r2SCAN+U gives the (010) surface plane of VB2O4 [C2/c, monoclinic] (top layer VO2, then 2 B) a surface energy of 1.08 J/m2.
r2SCAN+rVV10 with HSE06 band edges predicts that P vacancy in Mg2P2Se6 [R-3] has a zero phonon line (hole capture at charge 0) of 1.69 eV, a relaxation energy (hole capture at charge 0) of 0.51 eV, a mean phonon energy (hole capture at charge 0) of 23 meV, a lower bound on the Huang Rhys factor (hole capture at charge 0) of 22.4, a classical barrier to nonradiative capture (hole capture at charge 0) of 0.68 eV and an emission peak if radiative (hole capture at charge 0) of 1.18 eV.
r2SCAN gives a nitrogen–silicon divacancy (VN–VSi) in sinoite (Si2N2O) (remark: v_N–v_Si(-2) can rearrange into a lower defect; v_N–v_Si can rearrange into a lower defect; v_N(0) can rearrange into a lower defect; v_N can rearrange into a lower defect; the host may rearrange around v_Si(-2); v_Si can rearrange into a lower defect) a binding energy (positive if they attract) (v_N(0) + v_Si(-2) → v_N–v_Si(-2)) of 5.21 eV.
DD-RSH-CAM gives a vacant N site (VN) in C9H7NO4Zn [C2/c, monoclinic] a transition level above valence band (+1/0) of 1.54 eV, a transition level below conduction band (+1/0) of 4.85 eV, a transition level above valence band (0/-1) of 4.26 eV and a transition level below conduction band (0/-1) of 2.13 eV.
PBE0 predicts that a Mg substitutional on B neighboring a Si substitutional on B (MgB–SiB) in c-BN has a binding energy (positive if they attract) (Mg_B(0) + Si_B(+1) → Mg_B–Si_B(+1)) of 0.32 eV and a binding energy (positive if they attract) (Mg_B(-1) + Si_B(+1) → Mg_B–Si_B(0)) of 0.78 eV.
r2SCAN gives a single Mg ↔ Ti site swap in pseudobrookite-type MgTi2O5 (charge: 0) an energy to exchange two nearby atoms of 0.48 eV.
r2SCAN gives a single copper impurity atom in BaNb7O9 [P4/mmm, tetragonal] (remark: it replaces Nb; with a chemical potential of -0.13 eV for the replaced atom) a heat of solution from its element of 2.21 eV.
HSE06 predicts that the (001) surface of LiSr3IrO6 [C2/c] (ending in O over LiSr, from the bulk band edges) has an electron affinity of 3.17 eV.